Calculated properties

hafnium zirconate (space group #7), hydrogen–aluminum complex (Hᵢ–Al_{Zr}), an ordered alloy, in its lowest form at each charge / r²SCAN (remark: not checked against measurements) / relaxation volume (charge state -2, electron reservoir at the VBM): 1.2 Å³ / relaxation volume in charge state -2 with the Fermi level at the conduction band minimum: -2.9 Å³ / slope of defect formation energy vs. (001) biaxial tensile strain, charge state -2, Fermi level at VBM: 53 meV/% / first derivative of the defect formation energy with respect to tensile strain, [100] uniaxial stress, q = -2, Fermi level pinned at the top of the valence band: 15 meV/%
α-quartz silicon(IV) oxide, substitutional niobium impurity at the silicon site (NbSi), in its lowest form at each charge / r²SCAN (remark: not checked against measurements) / relaxation volume in charge state 0: 15.9 Å³
4H-SiC (space group P63mc), vacancy of C next to interstitial H, in its lowest form at each charge / HSE06 (remark: not checked against measurements) / relaxation volume (charge state +3, electron reservoir at the VBM): 3.3 Å³ / relaxation volume in charge state +3 with the Fermi level at the conduction band minimum: 4.4 Å³ / slope of defect formation energy vs. (001) biaxial tensile strain, charge state +3, Fermi level at VBM: -168 meV/% / rate of change of the formation energy with uniaxial-stress tensile strain along [100], q = +3, Fermi energy at the valence band edge, lowest value over orientations: -78 meV/% / upper limit over orientations of the formation energy vs. tensile strain slope, uniaxial stress along [100], charge +3, Fermi energy at the valence band edge: -61 meV/%
beta-gallium sesquioxide, substitutional nitrogen impurity at the oxygen site (NO), in its lowest form at each charge / r²SCAN (remark: not checked against measurements) / relaxation volume (charge state +1, electron reservoir at the VBM): 3.5 Å³ / relaxation volume in charge state +1 with the Fermi level at the conduction band minimum: 10.7 Å³ / slope of defect formation energy vs. (001) biaxial tensile strain, charge state +1, Fermi level at VBM: -193 meV/% / first derivative of the defect formation energy with respect to tensile strain, [100] uniaxial stress, q = +1, Fermi level pinned at the top of the valence band: -103 meV/%
Al₃Ir (space group #194), aluminum self-interstitial (Alᵢ), Al-Al dumbbell on Al's site, oriented about ⟨110⟩ / r²SCAN (remark: the crystal distorts easily, so it may depend on the cell) / relaxation volume in a 144-site supercell: 13.4 Å³
Os2Al3 (space group I4/mmm), Al vacancy, site of multiplicity 4 and symmetry 4mm / r²SCAN / relaxation volume in a 125-site supercell: -6.4 Å³
corundum (aluminum(III) oxide), vacancy–chlorine complex (VO–ClO), in its lowest form at each charge / DD-r2SCAN (remark: the pair may not be bound; not checked against measurements) / relaxation volume (charge state +2, electron reservoir at the VBM): 13.1 Å³ / relaxation volume in charge state +2 with the Fermi level at the conduction band minimum: 29.2 Å³
titanium disilicide (space group #70), diffusion of interstitial fluorine, with a the shortest axis and c the longest, at the highest saddle for diffusion within the (010) plane, F next to 2 Ti and 2 Si, host Si displaced off the lattice sites / r²SCAN (remark: rough, from a coarse k-mesh) / trace of the relaxation volume tensor: 14.4 Å³
gallium mononitride, substitutional tungsten impurity at the gallium site (WGa), in its lowest form at each charge / r²SCAN (remark: not checked against measurements) / relaxation volume (charge state +3, electron reservoir at the VBM): 9.1 Å³ / relaxation volume in charge state +3 with the Fermi level at the conduction band minimum: 26.2 Å³ / slope of defect formation energy vs. (001) biaxial tensile strain, charge state +3, Fermi level at VBM: -284 meV/% / first derivative of the defect formation energy with respect to tensile strain, [100] uniaxial stress, q = +3, Fermi level pinned at the top of the valence band: -96 meV/%
theta-tantalum(III) nitride (space group #187), substitutional platinum impurity at the tantalum site (PtTa) / r²SCAN (remark: not checked against measurements) / trace of the relaxation volume tensor: 2.2 Å³ / rate of change of formation energy with (001) in-plane biaxial tensile strain: -122 meV/% / formation energy change per unit tensile strain under [100] uniaxial stress: -43 meV/%
Ru2Al3 (space group I4/mmm), O migration by the interstitial mechanism, at the highest saddle for diffusion in three dimensions, O next to 3 Al and 2 Ru / r²SCAN (remark: rough, from a coarse k-mesh) / trace of the relaxation volume tensor: 12.4 Å³
zinc monoxide, interstitial nitrogen atom (Nᵢ), in its lowest form at each charge / HSE06 (remark: not checked against measurements) / relaxation volume (charge state +1, electron reservoir at the VBM): 15.1 Å³ / relaxation volume in charge state +1 with the Fermi level at the conduction band minimum: 17.7 Å³ / slope of defect formation energy vs. (001) biaxial tensile strain, charge state +1, Fermi level at VBM: -162 meV/% / rate of change of the formation energy with uniaxial-stress tensile strain along [100], q = +1, Fermi energy at the valence band edge, lowest value over orientations: -54 meV/% / upper limit over orientations of the formation energy vs. tensile strain slope, uniaxial stress along [100], charge +1, Fermi energy at the valence band edge: -29 meV/%
AlAu (space group #11), aluminum vacancy (VAl), the 2e Al site whose nearest neighbor is Au at 2.59 Å, cell with β = 92° / r²SCAN / relaxation volume in a 240-site supercell: -7.6 Å³ / distance from the vacancy to the nearest Au atom: 2.51 Å
zinc-blende GaP (space group F-43m), Ti on Ga's site next to a vacancy of Ga, in the lowest form on its migration path / r²SCAN (remark: not checked against measurements) / relaxation volume (charge state -2, electron reservoir at the VBM): -6.7 Å³ / relaxation volume in charge state -2 with the Fermi level at the conduction band minimum: -0.6 Å³
argutite (germanium(IV) oxide), substitutional nitrogen impurity at the oxygen site (NO), in its lowest form at each charge / HSE06 (remark: not checked against measurements) / relaxation volume in charge state 0: 2.1 Å³
aluminium arsenide, interstitial lithium atom (Liᵢ), in the lowest form on its migration path / HSE06 (remark: not checked against measurements) / relaxation volume (charge state +1, electron reservoir at the VBM): 6.6 Å³ / relaxation volume in charge state +1 with the Fermi level at the conduction band minimum: 3.2 Å³